{"compound": "sublimation 1/2 In2(C5H9O2)2(C4H9)4(s) → InC13H27O2(g) (C5H9O2 has SMILES [O-]CC1CCCO1, C4H9 has SMILES [CH2-]C(C)C)", "system": "molecular solid, space group P-1, 1 formula unit in the primitive cell, assumed isostructural with the aluminum analog", "method": "r2SCAN-D4//rev-vdW-DF2", "remark": "the same calculation in rev-vdW-DF2 missed its lab check on differences between like compounds", "electronic energy change on sublimation (no vibrational terms) [kJ mol⁻¹]": 159.7, "Δ_subH at 298 K [kJ mol⁻¹]": 155.1}
{"compound": "sublimation 1/4 Zn4(C4H10NO)4(Me)4(s) → ZnC5H13NO(g) (C4H10NO has SMILES CCN([O-])CC)", "system": "molecular solid, space group: P21/c, formula units per primitive cell: 4", "method": "rev-vdW-DF2", "remark": "this method missed its lab check on differences between like compounds; this functional's sublimation energies depend on the pseudopotentials", "electronic energy change on sublimation (no vibrational terms) [kJ mol⁻¹]": 134.8, "Δ_subH at 298 K (approximated by static Δ_subE − 2RT) [kJ mol⁻¹]": 129.8}
{"compound": "sublimation 1/2 Zn2(C9H20N3)2(hmds)2(s) → ZnC15H38N4Si2(g) (C9H20N3 has SMILES CCN(CC)C(=[N-])N(CC)CC)", "system": "molecular solid, space group: P-1, formula units per primitive cell: 2", "method": "PBE0-D4//rev-vdW-DF2", "remark": "the same calculation in rev-vdW-DF2 missed its lab check on differences between like compounds", "electronic energy change on sublimation (no vibrational terms) [kJ mol⁻¹]": 179.5, "Δ_subH at 298 K (approximated by static Δ_subE − 2RT) [kJ mol⁻¹]": 174.6}
{"compound": "solid V(C11H21Si2)2 (C11H21Si2 has SMILES C[Si](C)(C)c1cc[c-]([Si](C)(C)C)c1)", "system": "molecular solid, space group: C2/c, formula units per primitive cell: 2", "method": "PBE0-D4//rev-vdW-DF2", "remark": "the same calculation in rev-vdW-DF2 missed its lab check on differences between like compounds", "electronic energy change on sublimation (no vibrational terms) [kJ mol⁻¹]": 118.6, "Δ_subH at 298 K [kJ mol⁻¹]": 114.7, "ΔE_disp (D4 part of the static sublimation energy) [kJ mol⁻¹]": 146.1}
{"compound": "solid Gd(hmds)(C10H9)2 (C10H9 has SMILES Cc1cc2cccc[c-]2c1)", "system": "molecular solid, space group: P21/c, formula units per primitive cell: 4", "method": "rev-vdW-DF2", "remark": "this method missed its lab check on differences between like compounds; this functional's sublimation energies depend on the pseudopotentials", "electronic energy change on sublimation (no vibrational terms) [kJ mol⁻¹]": 148.9, "Δ_subH at 298 K (approximated by static Δ_subE − 2RT) [kJ mol⁻¹]": 143.9, "negative of the intermolecular lattice energy [kJ mol⁻¹]": 153.9, "monomer relaxation energy E(optimized) − E(crystal geometry) [kJ mol⁻¹]": -5.0}
{"compound": "solid Ca(C5Me5)2(thf)2", "system": "molecular crystal, SG C2/c, 4 f.u./primitive cell, hypothetical packing modeled on the Sr analog", "method": "PBE0-D4//rev-vdW-DF2", "remark": "the same calculation in rev-vdW-DF2 missed its lab check on differences between like compounds", "electronic energy change on sublimation (no vibrational terms) [kJ mol⁻¹]": 141.4, "Δ_subH at 298 K (approximated by static Δ_subE − 2RT) [kJ mol⁻¹]": 136.5, "ΔE_disp (D4 part of the static sublimation energy) [kJ mol⁻¹]": 150.9}
{"compound": "solid Mo(hfac)3", "system": "molecular solid, space group: P-3, formula units per primitive cell: 6", "method": "PBE0-D4//rev-vdW-DF2", "remark": "the same calculation in rev-vdW-DF2 missed its lab check on differences between like compounds", "electronic energy change on sublimation (no vibrational terms) [kJ mol⁻¹]": 110.7, "Δ_subH at 298 K (approximated by static Δ_subE − 2RT) [kJ mol⁻¹]": 105.8, "ΔE_disp (D4 part of the static sublimation energy) [kJ mol⁻¹]": 131.9}
{"compound": "the sublimation 1/2 Ga2(CH2SiMe3)4(OiPr)2(s) → GaC11H29OSi2(g) (CH2SiMe3 has SMILES C[Si](C)(C)[CH2-])", "system": "molecular crystal, space group P-1, 2 formula units per primitive cell, hypothetical packing copied from the In analogue", "method": "PBE0-D4//rev-vdW-DF2", "remark": "the same calculation in rev-vdW-DF2 missed its lab check on differences between like compounds", "electronic energy change on sublimation (no vibrational terms) [kJ mol⁻¹]": 160.3, "Δ_subH at 298 K (approximated by static Δ_subE − 2RT) [kJ mol⁻¹]": 155.4}
{"compound": "solid Cr(C17H23)2 (C17H23 has SMILES CC(C)(C)c1c[c-](C(C)(C)C)c2ccccc12)", "system": "molecular solid, space group: P21/c, formula units per primitive cell: 4", "method": "r2SCAN-D4//rev-vdW-DF2", "remark": "the same calculation in rev-vdW-DF2 missed its lab check on differences between like compounds", "electronic energy change on sublimation (no vibrational terms) [kJ mol⁻¹]": 139.7, "Δ_subH at 298 K (approximated by static Δ_subE − 2RT) [kJ mol⁻¹]": 134.7, "ΔE_disp (D4 part of the static sublimation energy) [kJ mol⁻¹]": 104.7}
{"compound": "sublimation 1/3 Cu3(C4H2F3N2)3(s) → CuC4F3H2N2(g) (C4H2F3N2 has SMILES FC(F)(F)c1cc[n-]n1)", "system": "molecular solid, space group: P21/c, formula units per primitive cell: 8", "method": "r2SCAN+rVV10//rev-vdW-DF2", "remark": "the same calculation in rev-vdW-DF2 missed its lab check on differences between like compounds", "electronic energy change on sublimation (no vibrational terms) [kJ mol⁻¹]": 351.7, "Δ_subH at 298 K (approximated by static Δ_subE − 2RT) [kJ mol⁻¹]": 346.8}
{"compound": "solid Rh(C10H16)(C5Me5) (C10H16 has SMILES CC1=C(C)C(C)C(C)=C1C)", "system": "Pbca molecular crystal, 8 f.u. per primitive cell", "method": "r2SCAN+rVV10//rev-vdW-DF2", "remark": "the same calculation in rev-vdW-DF2 missed its lab check on differences between like compounds", "electronic energy change on sublimation (no vibrational terms) [kJ mol⁻¹]": 110.9, "Δ_subH at 298 K (approximated by static Δ_subE − 2RT) [kJ mol⁻¹]": 105.9}
{"compound": "sublimation 1/2 Al2(CH2SiMe3)4(OSiMe3)2(s) → AlC11H31OSi3(g) (CH2SiMe3 has SMILES C[Si](C)(C)[CH2-])", "system": "molecular crystal, SG P-1, 2 f.u./primitive cell, hypothetical packing modeled on the In analog", "method": "r2SCAN-D4//rev-vdW-DF2", "remark": "the same calculation in rev-vdW-DF2 missed its lab check on differences between like compounds", "electronic energy change on sublimation (no vibrational terms) [kJ mol⁻¹]": 178.3, "Δ_subH at 298 K (approximated by static Δ_subE − 2RT) [kJ mol⁻¹]": 173.4}
{"compound": "solid Gd(C5H4SiMe3)3 (C5H4SiMe3 has SMILES C[Si](C)(C)c1cc[cH-]c1)", "system": "Pbca molecular crystal, 8 f.u. per primitive cell", "method": "PBE0-D4//rev-vdW-DF2", "remark": "the same calculation in rev-vdW-DF2 missed its lab check on differences between like compounds", "electronic energy change on sublimation (no vibrational terms) [kJ mol⁻¹]": 134.0, "Δ_subH at 298 K (approximated by static Δ_subE − 2RT) [kJ mol⁻¹]": 129.0, "ΔE_disp (D4 part of the static sublimation energy) [kJ mol⁻¹]": 154.6}
{"compound": "solid-state Ni(C7H18P2)2 whose C7H18P2 unit is written CP(C)CCCP(C)C in SMILES", "system": "molecular solid, space group: C2/c, formula units per primitive cell: 2", "method": "r2SCAN-D4//rev-vdW-DF2", "remark": "the same calculation in rev-vdW-DF2 missed its lab check on differences between like compounds", "electronic energy change on sublimation (no vibrational terms) [kJ mol⁻¹]": 106.6, "Δ_subH at 298 K (approximated by static Δ_subE − 2RT) [kJ mol⁻¹]": 101.7, "ΔE_disp (D4 part of the static sublimation energy) [kJ mol⁻¹]": 81.4}
{"compound": "solid Ga(C13H25N2)(C4H9)2 (C13H25N2 has SMILES CC(=CC(C)=NC(C)(C)C)[N-]C(C)(C)C, C4H9 has SMILES [CH2-]C(C)C)", "system": "molecular crystal, SG P21/c, 4 f.u./primitive cell, hypothetical packing modeled on the Al analog", "method": "PBE0-D4//rev-vdW-DF2", "remark": "the same calculation in rev-vdW-DF2 missed its lab check on differences between like compounds", "electronic energy change on sublimation (no vibrational terms) [kJ mol⁻¹]": 111.0, "Δ_subH at 298 K (approximated by static Δ_subE − 2RT) [kJ mol⁻¹]": 106.0, "ΔE_disp (D4 part of the static sublimation energy) [kJ mol⁻¹]": 131.7}